Relaxed structures from a DFT study of an O vacancy near the interface of Al2O3 on Si(001)

They can include metastable forms and reference structures, such as a clean host or a free molecule. Learned potentials proposed many of the starting structures, and made any amorphous part.

A periodic cell (Al108H8O185Si208), relaxed in HSE06:
509
Lattice="10.8885 10.8885 0 -10.8885 10.8885 0 0.0498 0.3116 31.9149" pbc="T T T"
O 1.407 4.219 0.106
O -6.865 7.097 0.131
O 4.024 7.093 0.129
O 1.442 15.117 0.09
Si -5.791 5.927 0.543
Si 5.091 5.913 0.528
Si -4.882 10.425 0.51
Si 6.007 10.439 0.525
Si -2.515 2.59 0.554
Si 0.213 5.293 0.551
Si -2.511 13.472 0.553
Si 0.243 16.182 0.557
Si -0.187 0.479 0.677
Si 2.535 3.178 0.729
Si 3.03 8.248 0.729
Si -7.857 8.255 0.735
Si -3.155 8.769 0.671
Si 7.729 8.774 0.666
Si -0.189 11.34 0.69
Si 2.556 14.067 0.736
Si 1.372 6.959 1.819
Si 6.79 6.973 1.84
Si -4.013 12.229 1.843
Si 1.381 17.852 1.829
Si -1.344 4.175 1.9
Si -4.098 6.981 1.856
Si -1.395 9.709 1.899
Si 9.5 9.719 1.88
Si 6.88 12.235 1.852
Si -1.329 15.059 1.889
Si 1.416 1.553 2
Si 4.098 4.338 1.984
Si -6.581 9.676 2.012
Si 4.303 9.672 2.009
Si 1.421 12.437 1.992
Si 4.105 15.234 1.996
Si -2.7 5.6 3.185
Si 0.033 8.32 3.188
Si -5.373 13.728 3.155
Si 5.519 13.731 3.164
Si -2.694 16.487 3.171
Si 0.03 19.216 3.181
Si -0.008 2.867 3.345
Si 2.703 5.659 3.318
Si -8.049 11.042 3.252
Si 2.84 11.04 3.252
Si -0.002 13.751 3.342
Si 2.708 16.551 3.328
Si -5.353 8.273 3.39
Si 5.537 8.265 3.38
Si -2.683 11.035 3.361
Si 8.213 11.033 3.358
Si -4.037 15.108 4.548
Si -4.038 4.22 4.56
Si -1.336 6.965 4.571
Si -9.472 9.676 4.564
Si 1.417 9.674 4.565
Si -6.733 12.432 4.605
Si 4.156 12.43 4.606
Si -1.336 17.855 4.563
Si -1.328 1.507 4.702
Si 1.377 4.254 4.654
Si -6.786 6.963 4.69
Si 4.101 6.959 4.681
Si -4.009 9.649 4.714
Si 6.881 9.645 4.705
Si -1.328 12.396 4.7
Si 1.38 15.141 4.654
Si 0.073 0.13 5.975
Si -2.701 2.898 5.996
Si 2.769 2.88 5.972
Si -5.398 5.564 5.963
Si 0.018 5.622 5.983
Si 5.491 5.563 5.955
Si -8.144 8.342 5.995
Si -2.644 8.291 6.023
Si 2.747 8.339 5.993
Si 0.072 11.018 5.974
Si -5.401 11.054 5.997
Si 5.491 11.051 5.992
Si -2.702 13.788 5.991
Si 2.77 13.767 5.974
Si 0.017 16.512 5.977
Si -2.644 19.177 6.018
Si 1.415 1.504 7.336
Si 4.132 4.231 7.328
Si -1.33 4.252 7.347
Si -4.041 6.927 7.341
Si 6.847 6.926 7.336
Si 1.396 6.971 7.348
Si -6.776 9.692 7.349
Si -1.28 9.672 7.348
Si 4.115 9.69 7.346
Si 9.607 9.671 7.345
Si 1.415 12.392 7.336
Si -1.33 15.143 7.343
Si 4.131 15.118 7.332
Si 1.394 17.859 7.347
Si -4.042 12.414 7.36
Si 6.846 12.411 7.359
Si 0.036 2.867 8.689
Si -2.679 5.596 8.721
Si 2.779 5.596 8.685
Si -5.403 8.312 8.689
Si 0.056 8.33 8.72
Si 5.487 8.311 8.687
Si -8.132 11.036 8.716
Si -2.651 11.04 8.693
Si 2.758 11.034 8.714
Si 8.237 11.038 8.692
Si -5.413 13.777 8.704
Si 0.035 13.757 8.687
Si 5.476 13.775 8.704
Si -2.679 16.486 8.718
Si 2.777 16.485 8.685
Si 0.055 19.219 8.719
Si 1.406 4.233 10.03
Si -4.018 9.67 10.037
Si 6.872 9.67 10.037
Si -6.767 12.404 10.041
Si 4.122 12.402 10.041
Si 1.406 15.122 10.03
Si -1.314 1.509 10.085
Si -4.04 4.232 10.067
Si -6.751 6.945 10.065
Si 4.139 6.945 10.064
Si -1.321 6.986 10.055
Si -9.491 9.681 10.095
Si 1.399 9.681 10.094
Si -1.313 12.4 10.085
Si -4.039 15.122 10.066
Si -1.321 17.875 10.054
Si -2.71 2.861 11.437
Si 2.745 2.852 11.39
Si -5.353 5.614 11.441
Si 0.048 5.616 11.369
Si -8.124 8.297 11.42
Si -2.675 8.325 11.441
Si 2.767 8.297 11.419
Si 8.214 8.325 11.442
Si -5.363 11.068 11.362
Si 5.526 11.067 11.364
Si 2.747 13.74 11.389
Si -2.708 13.752 11.437
Si -5.351 16.504 11.439
Si 0.049 16.505 11.368
Si 0.031 0.143 11.477
Si 0.033 11.034 11.474
Si -1.347 4.293 12.7
Si -6.701 9.689 12.668
Si 4.189 9.687 12.669
Si -6.726 15.072 12.689
Si 4.164 15.069 12.693
Si -1.344 15.184 12.7
Si 1.403 1.522 12.813
Si 1.384 6.937 12.777
Si -1.365 9.689 12.846
Si -4.056 12.378 12.828
Si 1.407 12.411 12.81
Si 6.832 12.376 12.832
Si 1.385 17.825 12.78
Si -3.985 6.966 12.851
Si 9.524 9.687 12.851
Si -3.983 17.855 12.851
Si 2.824 5.523 14.005
Si 2.825 16.41 14.008
Si -0.052 2.945 14.057
Si -5.362 8.424 14.1
Si 5.529 8.422 14.102
Si -8.026 10.994 14.057
Si 2.863 10.993 14.056
Si -0.046 13.834 14.054
Si -2.609 5.57 14.222
Si -0.009 8.28 14.158
Si -5.436 13.759 14.16
Si 5.453 13.756 14.167
Si -2.604 16.463 14.221
Si -0.008 19.166 14.163
Si -2.736 11.043 14.268
Si 8.151 11.04 14.273
Si -6.732 6.968 15.259
Si 4.154 6.968 15.258
Si 1.44 4.194 15.354
Si -9.441 9.668 15.355
Si 1.444 9.671 15.352
Si 1.445 15.078 15.358
Si -1.395 1.658 15.52
Si -6.788 12.373 15.547
Si -1.389 12.548 15.512
Si -4.047 15.088 15.518
Si 6.839 15.086 15.53
Si 4.104 12.363 15.552
Si -1.289 6.944 15.671
Si -4.119 9.692 15.702
Si 6.771 9.686 15.709
Si -1.286 17.832 15.681
Si 0.468 0.604 16.389
Si 0.467 11.492 16.393
Si 2.154 2.289 16.554
Si -5.187 5.907 16.643
Si 5.7 5.901 16.634
Si 2.674 8.136 16.609
Si 2.159 13.172 16.558
Si 2.677 19.02 16.613
Si 0.518 5.808 16.751
Si 0.523 16.691 16.757
Si -2.912 8.11 17.011
Si -2.93 13.622 17.033
Si 7.948 13.612 17.049
Si -2.915 18.992 17.024
O 1.568 7.021 17.139
Si -5.29 11.333 17.077
Si 5.596 11.316 17.088
O 1.572 17.905 17.146
O -4.035 6.922 17.277
O -4.035 17.799 17.274
O -3.919 12.281 17.495
O 6.961 12.268 17.508
H 0.163 0.312 17.819
H 4.928 5.34 17.759
O -7.302 8.711 17.799
O 3.583 8.718 17.794
H 0.154 11.2 17.821
H 4.926 16.243 17.77
O 2.165 2.359 18.216
O 0.432 5.048 18.199
O 2.188 13.243 18.221
O 0.444 15.93 18.207
O -2.365 8.766 18.373
O 8.506 8.752 18.398
O -2.619 3.338 18.481
O -2.605 14.241 18.462
O 5.2 11.248 18.726
O -5.693 11.282 18.711
Al 1.048 3.624 19.239
Al 1.078 14.512 19.243
O -9.413 10.032 19.288
O 1.489 10.032 19.276
Al -9.29 11.741 19.274
Al 1.616 11.74 19.279
Al 3.723 8.263 19.449
Al -3.863 11.791 19.393
Al 7.015 11.764 19.411
Al -7.165 8.264 19.455
O 2.483 4.663 19.607
O -5.471 7.598 19.628
O 5.424 7.616 19.598
O -2.107 11.507 19.592
O 8.771 11.483 19.608
O 2.513 15.556 19.595
O 0.33 2.048 19.676
O 0.351 12.94 19.676
Al 1.147 6.041 19.752
O -5.497 15.595 19.827
O 5.429 15.575 19.832
Al 1.164 16.93 19.75
O -2.969 5.603 19.869
Al -2.245 9.641 19.911
Al 8.632 9.627 19.939
O -2.982 16.503 19.856
O 2.236 7.47 19.988
Al -4.646 17.042 20.032
O 2.24 18.363 19.999
Al -4.627 6.147 20.058
O -0.205 7.201 20.099
Al -3.25 14.666 20.136
O -0.202 18.082 20.09
Al -3.275 3.767 20.151
Al 0.848 8.78 20.342
O -3.981 10.173 20.286
O 6.893 10.158 20.335
O -4.309 13.195 20.303
O 6.571 13.166 20.324
Al -6.446 11.114 20.392
Al 4.446 11.081 20.413
Al 0.846 19.662 20.351
O -7.995 11.948 20.484
O 2.905 11.933 20.495
Al -1.066 1.591 20.626
Al 3.888 4.426 20.584
O 0.256 4.666 20.563
Al -1.054 12.493 20.616
Al 3.914 15.305 20.58
O 0.298 15.554 20.578
Al -1.774 6.629 20.709
O -6.6 9.419 20.671
O 4.274 9.389 20.703
Al -1.777 17.52 20.692
O -0.728 9.627 20.789
O -0.732 20.497 20.814
Al -4.865 8.736 20.944
Al 6.011 8.697 20.986
O -2.828 8.107 21.065
O -1.818 14.024 21.147
O -2.816 18.99 21.086
O -1.831 3.117 21.164
O -6.761 13.918 21.629
O 4.139 13.913 21.633
O -4.765 6.581 21.805
O 6.095 6.628 21.779
O -5.652 11.624 21.901
O 5.208 11.608 21.935
O -0.277 0.916 22.034
O 3.401 5.494 22.013
O -0.278 11.815 22.029
Al -8.082 12.785 22.046
O -3.953 14.948 22.047
O 3.416 16.372 22.009
Al -0.462 4.415 22.135
O 1.369 9.207 22.093
Al 2.834 12.767 22.06
Al -5.037 13.393 22.057
Al 5.849 13.371 22.072
O 6.928 14.924 22.062
Al -0.454 15.332 22.136
O 1.373 20.078 22.109
O -1.804 5.686 22.238
O -1.804 16.582 22.22
O 1.527 3.104 22.381
O 1.547 13.975 22.387
Al -0.257 10.028 22.502
Al -0.238 20.914 22.515
O -4.665 9.138 22.713
Al 4.649 6.464 22.755
O 6.2 9.12 22.757
Al 4.664 17.341 22.758
Al -2.71 8.447 22.873
Al 8.211 8.44 22.88
Al -4.218 10.937 22.894
Al 6.641 10.91 22.922
O 7.35 12.538 22.924
O -3.521 12.564 22.896
Al -2.57 3.099 22.972
Al 2.165 4.636 22.979
O 0.707 5.587 23.038
Al -2.559 14.012 22.958
Al 2.18 15.514 22.972
Al -3.665 5.565 23.099
O -0.919 8.297 23.143
Al -3.666 16.458 23.091
O 0.727 16.482 23.052
O -6.893 7.961 23.241
O -2.544 10.218 23.249
O -0.893 19.186 23.192
O 3.973 7.954 23.291
O 8.329 10.204 23.261
O 2.184 11.744 23.323
O -8.722 11.753 23.304
O -0.823 3.146 23.435
Al -8.452 8.755 23.397
Al 2.411 8.762 23.391
O -0.813 14.058 23.42
Al 0.43 1.789 23.504
Al 0.437 12.698 23.481
Al -0.029 6.971 23.903
Al 0.032 17.873 23.945
O -3.237 18.034 23.946
O -3.237 7.148 23.955
O -5.586 13.633 23.955
O 5.282 13.601 23.976
O 5.488 16.446 23.997
O -5.388 16.453 23.97
O -0.14 10.813 24.227
O -0.152 21.703 24.237
O -2.934 4.338 24.306
Al 4.961 9.146 24.333
Al -5.901 9.178 24.264
O -2.914 15.248 24.305
O 2.981 4.152 24.442
O 2.994 15.02 24.436
O 1.401 7.851 24.52
O -5.152 10.828 24.475
O 5.699 10.8 24.517
O 1.482 18.719 24.568
O -7.677 9.742 24.705
Al -6.136 15.101 24.704
Al 4.755 15.081 24.71
O 3.161 9.71 24.763
Al -1.751 10.477 24.832
Al 9.13 10.469 24.83
Al -8.717 11.322 25.065
Al 2.112 11.33 25.082
Al -5.779 12.32 25.076
Al 5.059 12.296 25.098
O 1.068 2.034 25.28
O -0.632 6.138 25.338
O 1.043 12.951 25.266
O -0.609 17.037 25.358
Al -2.024 5.061 25.587
Al -3.486 7.685 25.644
Al 7.425 7.666 25.62
O -5.174 8.299 25.635
O -7.416 12.444 25.641
Al -1.995 15.951 25.596
O 5.721 8.276 25.732
O -2.319 9.04 25.695
O 8.556 9.036 25.705
O 3.43 12.44 25.692
Al 2.358 3.122 25.843
Al 2.326 14.034 25.844
Al 1.933 8.455 26.127
O -2.336 11.479 26.19
O 8.539 11.465 26.196
Al 2.027 19.329 26.187
O -3.158 6.106 26.442
O -9.415 10.224 26.433
O 1.391 10.235 26.428
O -6.376 15.231 26.463
O 4.511 15.227 26.485
O -3.121 17.016 26.461
O -4.989 12.901 26.559
O 5.867 12.892 26.568
O 1.868 15.785 26.578
O 1.819 4.811 26.652
O -1.031 4.225 26.806
O -1.005 15.116 26.822
O 3.489 18.324 26.754
Al 0.264 5.737 26.904
Al 3.394 5.832 26.939
Al 0.301 16.638 26.922
Al 3.417 16.591 27.062
O 0.782 7.525 27.155
Al -3.517 12.259 27.196
Al 7.35 12.262 27.184
O 0.828 18.411 27.175
Al -5.681 8.123 27.417
Al -2.655 9.759 27.352
Al 8.283 9.802 27.354
Al 5.484 8.183 27.567
O -3.643 8.294 27.653
Al -10.425 10.887 27.744
O -8.063 13.744 27.683
Al -6.124 13.786 27.665
O 2.761 13.767 27.72
Al 4.742 13.763 27.689
O 7.339 8.327 27.752
Al 0.403 10.861 27.764
O -0.903 20.636 27.931
Al -1.211 2.99 27.998
O -0.956 9.727 27.964
Al -1.2 13.882 28.019
Al -3.269 6.597 28.168
O -3.816 10.888 28.23
O 7.063 10.896 28.229
O -2.907 13.54 28.192
O 7.968 13.537 28.173
Al -3.185 17.479 28.202
O -0.249 1.54 28.319
O -5.22 6.551 28.267
O -0.258 12.417 28.345
O 5.783 6.59 28.351
O -6.181 9.437 28.38
O 4.727 9.418 28.437
Al -0.246 8.137 28.479
Al -0.204 19.047 28.473
O -1.472 6.92 28.558
O -1.393 17.788 28.552
Al 1.929 4.252 28.656
O 0.493 5.271 28.674
O 0.544 16.117 28.683
O 3.348 5.328 28.755
O 4.445 12.247 28.79
O -6.403 12.268 28.804
Al 1.933 15.079 28.828
O 3.344 16.159 28.836
O 1.809 10.947 28.934
O -9.046 10.992 28.94
Al 2.716 12.432 28.945
O -5.251 14.702 28.939
Al -8.132 12.479 28.956
O 5.623 14.669 28.962
Al -5.414 10.76 29.134
Al 5.476 10.78 29.16
O -2.92 5.23 29.286
O -2.854 16.106 29.302
Al 4.997 5.422 29.393
Al 5.024 16.293 29.421
Al -3.586 14.544 29.54
Al 7.309 14.53 29.537
Al -1.069 5.429 29.625
Al -1.021 16.299 29.639
O -0.987 3.526 29.679
O -0.943 14.406 29.7
O 1.672 2.783 29.798
O 0.581 8.605 29.862
O 1.676 13.594 29.878
O 0.596 19.54 29.862
Al 0.024 2.131 30.153
Al -0.002 12.97 30.185
Al -9.452 9.995 30.381
Al 1.416 9.95 30.381
O -5.171 10.897 30.856
O 5.721 10.941 30.871
O 0.42 11.335 31.046
O -10.444 11.39 31.035
O -5.401 16.437 31.028
O 5.517 16.459 31.044
O -0.605 6.01 31.188
H -2.679 8.698 31.207
H 8.195 8.716 31.196
O -3.337 14.062 31.16
O 7.541 14.062 31.164
O -0.558 16.912 31.186
O -8.275 9.627 31.534
O 2.616 9.611 31.518
H -7.53 13.728 31.552
H 3.4 13.741 31.567
O -1.091 2.017 31.895
O -1.09 12.881 31.894
